Within r2SCAN, a neutral Sn-on-Zn antisite in La5Zn2Sn in I4/mcm (32-atom cell) is found to have a density of states within about 0.4 eV of the Fermi level of 1.065 states/eV per atom.
rhombohedral Al3Ga4P3Sb4 in R3m was studied in HSE06, where its energy of formation equals -0.32 eV/atom.
Br substituting for O (site 2 of 5) in Li4MoO5 in P-1 (1 in 20) was studied in PBEsol (remark: doubtful: differences from other cells or methods may come from unequal k-meshes, smearings or other settings), where its largest spin moment on one atom equals 0.501 μB.
Within r2SCAN, Ti_Zr^{0} (site 2 of 2) in orthorhombic zirconium titanium niobium nitride Zr2Ti3NbN6 in Pmm2 (48-atom simulation cell) is found to have a mean outward shift of the defect site's first shell of neighbours of -0.055 Å and a largest shift of a host atom of 0.113 Å.
Fe substituting for Cu (4-fold site) in La2PdCu3Al4 in C222 (1 in 9) was studied in PBEsol, where its lattice constant a equals 6.083 Å, its lattice constant b equals 6.002 Å, its lattice constant c equals 10.04 Å, its mean distance from the doped site to its 4 nearest neighbours equals 2.458 Å and its change in volume per atom equals -0.659 %.
Va_Ni^{0} in orthorhombic Y2IrNiAl intermetallic in Imm2 (30-atom simulation cell) was studied in BEEF-vdW, where its density of states within about 0.4 eV of the Fermi level equals 0.767 states/eV per atom.
Within PET-OMat-S (machine-learned potential), tetragonal V2MoAu intermetallic in P4/nmm is found to have a bulk modulus of 177 GPa.
Ag_Cd (next to 4 S) in monoclinic Zn2CdS2Se in Cm (on 1 of 6 sublattice sites) was studied in HSE06 (remark: doubtful), where its net spin moment of the cell equals 0.000 μB and its largest spin moment on one atom equals 0.000 μB.